Relaxed structures from a DFT study of these cases:
- an As dangling bond (backed by one As, one Ga and one In) with added NH2 near the interface of Al2O3 on As-terminated In0.5Ga0.5As(001)
- an As dangling bond (backed by one As, one Ga and one In) near the interface of Al2O3 on As-terminated In0.5Ga0.5As(001)

They can include metastable forms and reference structures, such as a clean host or a free molecule. Learned potentials proposed many of the starting structures, and made any amorphous part.

A periodic cell (Al58As56Ga24H5In24NO81, charge +2), relaxed in r2SCAN:
249
Lattice="11.849 0 0 0 11.7451 0 -0.5169 -0.4714 31.2563" pbc="T T T"
N 10.922 9.71 0.005
H 11.397 10.636 0.012
As 7.919 2.059 0.221
As 4.121 4.668 0.165
As 0.602 6.436 0.21
As 8.196 7.645 0.209
As 1.024 0.811 0.286
As 10.6 4.78 0.296
H 5.198 5.721 0.381
As 3.738 9.531 0.908
In 6.141 8.722 1.533
In 11.791 2.822 1.592
In 5.707 2.939 1.601
Ga 8.546 -0.006 1.74
Ga 2.457 5.702 1.655
In 11.774 8.521 1.722
Ga 9.073 5.901 1.853
Ga 2.581 11.609 1.862
As 3.805 7.62 2.609
As 7.372 4.441 3.023
As 4.136 1.4 3.074
As 10.046 1.461 3.081
As 1.401 4.236 3.275
As 1.221 10.188 3.3
As 7.294 10.262 3.283
As 10.137 7.403 3.413
Ga 8.667 2.894 4.588
Ga 2.693 8.782 4.643
In 5.643 -0.022 4.696
In 11.523 0.026 4.706
Ga 2.836 2.844 4.654
In 11.691 5.77 4.749
In 5.93 5.739 4.751
Ga 8.721 8.867 4.769
As 1.429 1.402 6.101
As 7.318 1.437 6.085
As 10.013 4.32 6.119
As 4.155 4.378 6.082
As 1.453 7.266 6.14
As 4.086 10.202 6.119
As 7.33 7.38 6.167
As 10.06 10.272 6.238
Ga 2.744 -0.077 7.616
Ga 8.66 -0.009 7.633
In 5.759 2.895 7.619
In 11.664 2.869 7.592
Ga 2.789 5.817 7.615
Ga 8.684 5.816 7.618
In 11.691 8.741 7.64
In 5.687 8.794 7.665
As 1.409 4.353 9.044
As 4.137 1.402 9.051
As 10.064 1.412 9.062
As 7.323 4.374 9.092
As 4.134 7.25 9.08
As 10.047 7.281 9.072
As 1.415 10.217 9.107
As 7.319 10.26 9.087
Ga 2.77 2.876 10.522
Ga 8.716 2.886 10.525
In 11.642 -0.061 10.567
In 5.739 -0.038 10.601
In 5.696 5.801 10.604
In 11.621 5.773 10.552
Ga 2.766 8.697 10.557
Ga 8.683 8.774 10.562
As 1.386 1.452 11.982
As 7.363 1.473 12.015
As 10.073 4.269 12.039
As 1.361 7.237 11.998
As 7.308 7.288 12.009
As 4.181 10.124 11.982
As 10.07 10.217 12.04
As 4.117 4.289 12.053
Ga 2.784 -0.098 13.303
Ga 8.655 5.763 13.413
Ga 8.749 0.029 13.484
Ga 2.664 5.724 13.48
In -0.199 8.705 13.522
In -0.173 2.845 13.606
In 5.787 2.892 13.572
In 5.748 8.701 13.601
As 4.133 1.289 14.79
As 1.428 10.3 14.811
As 4.007 7.159 14.919
As 9.968 7.18 14.882
As 7.408 10.319 14.894
As 10.124 1.38 15.134
As 1.385 4.3 15.135
As 7.319 4.464 15.059
Ga 8.774 8.82 16.322
Ga 2.847 8.896 16.269
In 5.609 -0.169 16.38
Ga 2.776 2.57 16.408
Ga 8.697 2.961 16.47
In 11.519 5.816 16.502
In -0.094 -0.195 16.616
In 5.506 5.757 16.578
As 0.758 8.009 17.495
As 6.582 7.995 17.517
H 8.422 0.341 17.713
As 2.121 0.622 17.778
As 7.319 1.383 17.758
As 4.553 3.549 17.753
As 10.642 9.499 17.926
As 4.665 9.622 17.867
As 9.994 4.503 18.248
H 1.097 7.737 18.947
Al 2.999 3.954 19.451
O 9.583 -0.264 19.743
O 1.394 4.655 19.783
O 6.86 5.884 19.835
Al -0.174 3.731 19.885
Al 6.901 7.824 19.918
O -0.009 1.941 19.985
Al 8.62 5.689 19.968
Al 1.572 1.043 20.088
Al 7.463 1.726 20.188
O 6.921 9.592 20.21
O 4.495 0.325 20.328
O 8.767 7.463 20.39
Al 10.393 1.023 20.497
O 9.133 2.313 20.526
Al 8.316 10.644 20.524
O 3.808 5.145 20.589
Al 5.611 10.801 20.64
O 2.745 2.493 20.67
O 6.092 2.773 20.711
Al 4.496 1.938 20.769
O 7.114 0.151 20.95
Al 5.462 5.727 20.895
Al 2.114 5.821 21.08
O 5.436 7.492 21.113
O 1.152 -0.145 21.283
O 2.608 7.495 21.455
O 11.146 3.841 21.619
O 8.729 4.926 21.594
Al 9.842 8.216 21.649
O 0.37 6.356 21.672
O -0.306 8.865 21.846
O 9.122 9.839 21.883
Al 9.336 3.3 22.021
Al 4.122 8.292 22.038
O 4.731 10.005 22.042
O 10.495 0.697 22.279
O 6.234 5.098 22.424
Al 1.054 7.822 22.449
Al 0.664 10.369 22.36
O 4.415 2.61 22.511
Al 6.179 3.292 22.467
O 1.996 4.743 22.54
O 7.797 2.52 22.653
Al 2.711 3.163 22.714
Al 0.195 4.942 22.686
Al 7.919 5.861 22.912
O 9.264 7.131 22.973
O 1.93 9.369 23.07
Al 9.748 10.824 23.205
Al 11.42 1.81 23.321
O 1.244 2.389 23.289
Al 4.803 10.933 23.6
O 5.898 0.703 23.729
O 10.105 2.96 23.685
O 4.077 7.689 23.751
O 11.416 10.676 23.815
O 8.483 -0.038 24.029
Al 7.488 1.419 23.996
O 3.54 0.452 24.142
O 1.157 7.322 24.189
O 6.103 3.115 24.322
O 7.084 7.005 24.271
Al 4.639 1.891 24.415
O 8.309 4.819 24.379
O -0.4 5.13 24.381
O 6.14 9.982 24.421
O 3.219 3.231 24.618
Al 8.824 7.664 24.615
Al 2.563 8.543 24.607
O 9.07 9.383 24.563
Al 5.38 7.155 24.801
Al 9.945 4.255 24.904
O 3.774 9.916 24.899
O -0.003 1.335 24.986
Al 7.736 10.392 25.001
Al 6.651 4.616 25.076
Al 1.548 2.321 25.197
O 5.073 5.451 25.265
Al -0.101 -0.346 25.378
Al 0.727 6.109 25.427
Al 3.023 -0.361 25.698
O 7.925 1.614 25.79
Al 3.558 4.571 25.782
O 9.677 6.92 25.909
O 2.412 5.844 25.972
Al 5.334 9.809 26.033
O 1.358 10.658 25.974
O 4.966 1.842 26.245
O 2.461 1.228 26.303
O 1.004 3.57 26.273
O 9.855 3.413 26.449
O 5.319 8.051 26.351
O 2.235 8.361 26.392
O 10.386 0.016 26.5
Al 9.552 1.626 26.58
Al 6.57 2.284 26.71
O 6.799 4.052 26.72
O 7.136 10.18 26.652
O 4.37 10.993 26.98
O 0.268 6.622 27.153
Al 10.317 7.679 27.341
O 11.18 9.238 27.349
O 3.584 3.772 27.409
Al 1.168 9.48 27.404
Al 3.554 1.959 27.503
Al 2.215 6.903 27.513
Al 1.128 3.531 27.998
Al 10.717 10.854 28.011
Al 5.227 7.551 28.063
O 8.596 8.34 28.144
Al 9.708 3.65 28.294
Al 6.754 4.779 28.312
O 3.878 6.446 28.262
Al 7.79 9.92 28.314
O 9.403 1.873 28.367
O 6.915 1.972 28.384
O 6.634 6.536 28.393
O 0.567 11.069 28.463
O 11.372 4.072 28.626
O 1.919 2.048 28.66
O 8.456 4.836 28.733
O 1.773 5.165 28.665
O 9.12 11.076 28.718
Al 4.794 11.15 28.717
O 1.831 8.371 28.76
O 4.474 1.263 28.905
Al 3.645 4.786 28.935
Al -0.023 5.794 28.922
O 10.268 6.707 28.856
O 4.749 9.029 28.924
Al 8.426 6.748 29.037
O 6.597 11.109 29.013
Al 8.016 0.758 29.162
O 5.442 4.041 29.214
Al 1.665 0.401 29.422
O 3.078 10.927 29.442
Al 5.702 2.295 29.663
Al 3.119 9.14 29.697
H 10.697 8.733 30.424
As 8.483 9.491 31.199

A periodic cell (Al58As56Ga24H5In24NO81, charge -2), relaxed in r2SCAN:
249
Lattice="11.849 0 0 0 11.7451 0 -0.5169 -0.4714 31.2563" pbc="T T T"
As 7.547 6.884 0.039
As 9.767 9.943 0.131
As 7.952 2.185 0.223
As 4.111 4.667 0.202
As 1.281 1.03 0.29
H 5.296 5.644 0.299
As 10.778 4.957 0.409
As 0.757 6.679 0.563
As 3.611 9.376 0.646
In 6.004 8.596 1.374
Ga 8.91 0.066 1.574
In 0.051 2.897 1.598
Ga 2.775 11.454 1.637
In 5.748 2.918 1.66
Ga 8.886 5.863 1.747
In 11.451 8.778 1.828
Ga 2.705 5.798 1.907
As 7.456 10.193 2.983
As 4.178 1.303 3.056
As 10.199 1.504 3.132
As 7.404 4.346 3.159
As 4.289 7.263 3.151
As 1.394 10.111 3.235
As 1.517 4.203 3.333
As 10.055 7.256 3.402
In 5.834 11.606 4.503
Ga 8.733 2.843 4.607
Ga 2.852 8.665 4.615
In 11.674 11.654 4.622
Ga 2.914 2.742 4.68
In 5.762 5.745 4.664
In 11.723 5.728 4.703
Ga 8.682 8.79 4.672
As 1.475 1.32 6.129
As 7.383 1.329 6.071
As 10.075 4.286 6.149
As 1.491 7.217 6.132
As 7.338 7.267 6.134
As 4.21 10.186 6.067
As 10.091 10.202 6.147
As 4.225 4.235 6.167
Ga 8.731 -0.096 7.58
In 5.822 2.771 7.607
In 11.713 2.809 7.568
Ga 2.82 5.722 7.57
Ga 8.718 5.796 7.576
In 5.749 8.719 7.599
In 11.708 8.691 7.571
Ga 2.842 11.604 7.576
As 4.163 7.198 9.047
As 4.194 1.323 9.087
As 10.104 1.349 9.052
As 1.446 4.285 9.059
As 7.374 4.307 9.071
As 10.088 7.24 9.072
As 1.465 10.148 9.067
As 7.371 10.186 9.07
In -0.148 -0.12 10.516
Ga 2.815 2.816 10.509
Ga 8.757 2.834 10.496
In 5.733 5.743 10.541
In 11.654 5.72 10.52
Ga 2.8 8.634 10.516
Ga 8.725 8.723 10.539
In 5.797 -0.122 10.582
As 1.417 1.396 11.981
As 7.399 1.423 12.009
As 10.103 4.224 12.036
As 4.153 4.256 12.045
As 1.393 7.181 11.99
As 7.333 7.233 11.991
As 4.209 10.067 11.976
As 10.112 10.185 12.028
Ga 2.819 -0.146 13.29
Ga 8.677 5.718 13.392
Ga 8.789 -0.006 13.466
In 5.815 2.85 13.543
Ga 2.693 5.68 13.467
In -0.167 8.661 13.487
In -0.147 2.8 13.587
In 5.775 8.65 13.573
As 4.158 1.255 14.788
As 1.446 10.259 14.801
As 4.027 7.128 14.916
As 9.988 7.149 14.863
As 7.438 10.282 14.878
As 10.14 1.357 15.143
As 1.405 4.255 15.136
As 7.335 4.428 15.052
Ga 8.8 8.788 16.306
Ga 2.868 8.869 16.255
In 5.652 -0.195 16.362
Ga 2.797 2.526 16.413
Ga 8.706 2.94 16.473
In 11.533 5.785 16.48
In -0.075 -0.227 16.599
In 5.527 5.732 16.565
As 0.771 7.979 17.489
As 6.599 7.98 17.511
H 8.432 0.343 17.759
As 2.119 0.584 17.791
As 7.322 1.378 17.782
As 4.558 3.543 17.756
As 10.659 9.47 17.918
As 4.68 9.609 17.851
As 9.978 4.521 18.247
H 1.097 7.692 18.942
Al 2.995 3.954 19.443
O 1.39 4.667 19.745
O 9.602 -0.26 19.758
O 6.861 5.901 19.826
Al -0.183 3.748 19.864
Al 6.903 7.848 19.914
O -0.021 1.959 19.97
Al 8.616 5.712 19.987
Al 1.554 1.054 20.091
Al 7.45 1.75 20.222
O 6.931 9.62 20.197
O 4.519 0.357 20.325
O 8.759 7.486 20.413
Al 10.394 1.036 20.524
O 9.125 2.326 20.532
Al 8.327 10.667 20.545
O 2.731 2.487 20.607
O 3.8 5.171 20.562
Al 5.624 10.83 20.648
O 6.073 2.792 20.724
Al 4.471 1.964 20.791
Al 5.455 5.753 20.881
O 7.123 0.168 20.968
Al 2.104 5.849 21.04
O 5.429 7.523 21.078
O 1.119 -0.12 21.299
O 2.608 7.531 21.395
O 11.115 3.897 21.571
O 8.717 4.958 21.612
O 0.362 6.405 21.591
Al 9.825 8.239 21.686
O -0.336 8.905 21.863
O 9.1 9.859 21.91
Al 9.327 3.323 22.024
Al 4.116 8.326 22.011
O 4.725 10.039 22.023
O 10.49 0.713 22.292
O 6.221 5.133 22.401
Al 1.06 7.867 22.392
Al 0.613 10.422 22.417
O 4.372 2.683 22.5
Al 6.159 3.333 22.479
O 1.951 4.768 22.495
Al 0.148 5.004 22.627
O 7.781 2.55 22.651
Al 2.681 3.221 22.811
Al 7.908 5.894 22.944
O 9.268 7.161 23.013
O 1.907 9.403 23.038
O 1.202 2.419 23.323
Al 9.696 10.797 23.289
Al 11.386 1.793 23.38
Al 4.779 10.985 23.592
O 5.867 0.77 23.716
O 10.097 2.984 23.663
O 4.074 7.711 23.7
O 11.373 10.72 23.877
O 8.444 0.015 24.041
Al 7.455 1.479 24.034
O 3.518 0.52 24.109
O 1.207 7.293 24.081
O 7.067 7.052 24.228
O 6.1 3.159 24.316
O 11.402 5.172 24.308
Al 4.614 1.946 24.443
O 8.301 4.841 24.396
O 6.117 10.047 24.396
O 3.198 3.308 24.619
Al 2.55 8.568 24.582
O 9.012 9.434 24.554
Al 8.783 7.708 24.659
Al 5.362 7.169 24.769
O 3.741 9.967 24.837
Al 9.945 4.25 24.915
O -0.055 1.357 25.045
Al 7.69 10.458 25.038
Al 6.669 4.623 25.143
Al 1.469 2.376 25.233
O 5.097 5.467 25.252
Al 0.792 6.069 25.32
Al -0.195 -0.323 25.512
Al 2.987 -0.298 25.662
O 7.853 1.628 25.835
Al 3.58 4.627 25.81
O 2.455 5.907 25.922
O 1.346 10.718 25.914
O 9.545 6.975 25.996
Al 5.276 9.84 26.009
O 0.932 3.711 26.21
O 2.436 1.304 26.268
O 4.907 1.985 26.254
O 5.253 8.081 26.27
O 2.214 8.428 26.338
O 9.834 3.386 26.441
O 10.286 -0.011 26.588
O 7.042 10.202 26.646
Al 9.478 1.581 26.689
Al 6.52 2.328 26.78
O 6.806 4.079 26.775
O 0.274 6.694 26.885
O 4.378 11.128 26.865
Al 10.583 7.528 27.284
O 11.149 9.225 27.299
O 3.453 3.866 27.431
Al 1.123 9.569 27.357
Al 3.464 2.056 27.527
Al 2.092 6.968 27.5
Al 1.071 3.688 27.958
Al 5.166 7.59 28
O 3.789 6.512 28.243
O 6.577 6.588 28.246
Al 9.659 3.703 28.28
Al 7.611 10.01 28.335
Al 10.596 10.676 28.304
O 0.5 11.165 28.331
O 6.82 1.997 28.432
O 9.312 1.959 28.427
Al 6.738 4.867 28.383
O 8.377 8.474 28.462
O 1.819 2.154 28.565
Al 4.705 11.238 28.64
O 8.902 11.191 28.648
O 11.32 4.091 28.663
O 8.462 4.912 28.732
O 1.638 5.294 28.717
O 1.746 8.447 28.682
O 4.676 9.131 28.723
O 4.392 1.353 28.899
O 10.34 6.759 28.89
Al 3.586 4.88 28.985
O 6.448 11.166 29.068
Al 7.914 0.82 29.236
O 5.356 4.09 29.156
Al 8.406 6.862 29.184
O 2.966 11.019 29.176
Al 1.581 0.483 29.299
Al -0.161 5.667 29.477
Al 3.066 9.256 29.582
Al 5.611 2.379 29.713
H 11.318 9.122 30.13
N 10.737 9.962 30.153
H 11.317 10.652 30.679

A periodic cell (Al58As56Ga24H5In24NO81, charge -1, net moment 1 μB), relaxed in r2SCAN:
249
Lattice="11.849 0 0 0 11.7451 0 -0.5169 -0.4714 31.2563" pbc="T T T"
As 7.943 2.186 0.221
As 4.131 4.72 0.204
As 7.893 7.38 0.186
As 9.757 9.899 0.198
As 1.222 1.006 0.272
As 10.719 4.909 0.393
H 5.268 5.725 0.36
As 0.695 6.633 0.527
As 3.524 9.369 0.631
In 5.877 8.691 1.48
Ga 8.808 0.072 1.584
In 0.022 2.879 1.602
Ga 2.736 11.471 1.63
In 5.73 2.929 1.659
Ga 8.936 5.859 1.813
Ga 2.661 5.802 1.891
In 11.493 8.749 1.856
As 4.161 1.31 3.044
As 7.424 10.213 3.031
As 10.168 1.476 3.118
As 7.381 4.374 3.143
As 4.245 7.244 3.172
As 1.497 4.199 3.322
As 1.389 10.128 3.254
As 10.081 7.266 3.449
In 5.801 11.644 4.543
Ga 8.727 2.853 4.592
Ga 2.837 8.679 4.64
In 11.651 11.656 4.641
Ga 2.9 2.749 4.678
In 11.739 5.716 4.741
In 5.748 5.751 4.686
Ga 8.674 8.787 4.703
As 1.462 1.327 6.126
As 7.376 1.357 6.074
As 10.065 4.28 6.149
As 7.322 7.271 6.145
As 4.198 10.192 6.082
As 4.21 4.234 6.169
As 1.488 7.227 6.151
As 10.077 10.205 6.162
Ga 8.717 -0.082 7.589
In 5.809 2.781 7.625
In 11.704 2.81 7.582
Ga 2.817 5.727 7.586
Ga 8.707 5.793 7.584
In 5.739 8.728 7.621
In 11.697 8.694 7.592
Ga 2.826 11.611 7.586
As 4.183 1.324 9.091
As 10.096 1.351 9.058
As 1.438 4.29 9.063
As 7.366 4.313 9.079
As 4.158 7.2 9.056
As 10.077 7.236 9.075
As 1.456 10.154 9.073
As 7.364 10.197 9.076
In -0.157 -0.117 10.528
Ga 2.807 2.82 10.516
Ga 8.75 2.837 10.505
In 11.647 5.724 10.532
Ga 2.793 8.638 10.525
Ga 8.718 8.726 10.545
In 5.787 -0.118 10.594
In 5.728 5.749 10.557
As 1.412 1.399 11.983
As 7.393 1.425 12.013
As 10.098 4.225 12.04
As 4.147 4.256 12.047
As 1.387 7.186 11.995
As 7.329 7.239 11.997
As 4.203 10.066 11.982
As 10.106 10.184 12.03
Ga 2.813 -0.145 13.295
Ga 8.674 5.721 13.398
Ga 8.785 -0.006 13.471
Ga 2.69 5.682 13.472
In -0.171 8.665 13.498
In -0.15 2.8 13.593
In 5.81 2.852 13.55
In 5.77 8.65 13.584
As 4.154 1.255 14.789
As 1.444 10.262 14.809
As 4.025 7.124 14.923
As 9.986 7.149 14.867
As 7.435 10.282 14.88
As 10.141 1.352 15.143
As 1.404 4.256 15.136
As 7.332 4.429 15.053
Ga 8.799 8.789 16.311
Ga 2.865 8.867 16.262
In 5.647 -0.195 16.364
Ga 2.793 2.526 16.413
Ga 8.707 2.938 16.469
In 11.534 5.787 16.482
In -0.076 -0.227 16.61
In 5.527 5.728 16.575
As 0.771 7.978 17.492
As 6.598 7.979 17.51
H 8.434 0.337 17.745
As 2.124 0.588 17.796
As 7.326 1.373 17.771
As 4.559 3.528 17.761
As 10.658 9.468 17.925
As 4.681 9.608 17.855
As 9.982 4.512 18.238
H 1.1 7.693 18.944
Al 2.995 3.951 19.443
O 1.391 4.662 19.743
O 9.597 -0.265 19.751
O 6.864 5.897 19.821
Al -0.179 3.738 19.856
Al 6.906 7.844 19.91
O -0.016 1.949 19.971
Al 8.621 5.707 19.973
Al 1.56 1.047 20.099
Al 7.456 1.743 20.207
O 6.929 9.614 20.195
O 4.511 0.357 20.314
O 8.763 7.481 20.406
Al 10.396 1.027 20.514
O 9.131 2.319 20.522
Al 8.322 10.663 20.54
O 2.729 2.493 20.644
O 3.803 5.166 20.562
Al 5.617 10.824 20.629
O 6.084 2.793 20.709
Al 4.483 1.966 20.772
Al 5.461 5.747 20.877
O 7.116 0.165 20.956
Al 2.107 5.845 21.039
O 5.436 7.516 21.079
O 1.131 -0.126 21.306
O 2.613 7.525 21.402
O 11.119 3.887 21.564
O 8.725 4.952 21.598
O 0.365 6.401 21.59
Al 9.831 8.238 21.675
O -0.33 8.901 21.872
O 9.104 9.856 21.904
Al 9.333 3.317 22.01
Al 4.124 8.32 22.007
O 4.721 10.036 22.012
O 10.493 0.701 22.284
O 6.231 5.128 22.399
Al 1.062 7.856 22.4
Al 0.622 10.415 22.419
O 4.393 2.667 22.495
Al 6.17 3.326 22.464
O 1.953 4.755 22.489
O 7.787 2.542 22.639
Al 0.153 4.996 22.617
Al 2.685 3.196 22.761
Al 7.922 5.89 22.924
O 9.277 7.157 23.002
O 1.907 9.392 23.05
O 1.21 2.403 23.314
Al 9.71 10.803 23.273
Al 11.391 1.783 23.372
Al 4.784 10.977 23.581
O 5.879 0.754 23.73
O 10.098 2.97 23.654
O 4.086 7.714 23.703
O 11.383 10.73 23.879
O 8.454 0.01 24.031
Al 7.467 1.474 24.023
O 3.522 0.516 24.097
O 1.224 7.266 24.087
O 7.079 7.04 24.227
O 6.112 3.152 24.307
O 11.411 5.157 24.302
Al 4.62 1.943 24.423
O 8.316 4.837 24.377
O 6.12 10.018 24.379
O 9.02 9.43 24.548
O 3.204 3.306 24.601
Al 8.79 7.706 24.643
Al 2.562 8.557 24.574
Al 5.377 7.179 24.768
O 3.747 9.967 24.838
Al 9.951 4.24 24.897
Al 7.691 10.452 25.01
O -0.059 1.377 25.053
Al 6.678 4.631 25.101
Al 1.483 2.39 25.211
O 5.11 5.473 25.242
Al 0.822 6.019 25.317
Al -0.188 -0.31 25.509
Al 2.992 -0.292 25.652
O 7.878 1.638 25.823
Al 3.601 4.62 25.791
O 2.493 5.915 25.926
O 1.351 10.736 25.925
O 9.54 6.974 25.991
Al 5.281 9.848 25.997
O 4.917 1.984 26.242
O 0.963 3.741 26.195
O 2.441 1.316 26.258
O 5.287 8.085 26.284
O 2.224 8.439 26.33
O 9.852 3.399 26.439
O 10.3 -0.009 26.598
O 7.041 10.243 26.626
Al 9.501 1.59 26.678
Al 6.534 2.33 26.748
O 6.814 4.087 26.739
O 0.3 6.673 26.882
O 4.377 11.132 26.863
Al 10.619 7.528 27.235
O 11.161 9.223 27.277
Al 1.131 9.576 27.349
O 3.494 3.873 27.43
Al 3.476 2.061 27.509
Al 2.128 6.982 27.475
Al 1.082 3.694 27.948
Al 5.192 7.609 28.014
O 3.816 6.53 28.245
Al 9.674 3.717 28.274
Al 6.749 4.849 28.333
O 6.588 6.58 28.317
Al 7.603 10.051 28.312
Al 10.592 10.663 28.296
O 6.836 2.036 28.414
O 9.326 1.975 28.421
O 0.495 11.148 28.353
O 8.337 8.507 28.453
O 1.823 2.161 28.558
Al 4.708 11.258 28.632
O 11.333 4.119 28.655
O 8.461 4.924 28.728
O 1.666 5.298 28.705
O 1.758 8.448 28.671
O 4.691 9.145 28.74
O 8.908 11.207 28.655
O 10.335 6.777 28.843
O 4.4 1.375 28.892
Al 3.603 4.898 28.971
Al 8.406 6.868 29.08
O 6.45 11.205 29.056
Al 7.934 0.852 29.217
O 5.396 4.124 29.192
O 2.973 11.035 29.18
Al 1.575 0.487 29.295
Al -0.123 5.716 29.403
Al 3.07 9.269 29.57
Al 5.625 2.389 29.696
H 11.257 9.032 30.105
N 10.693 9.883 30.139
H 11.284 10.558 30.672
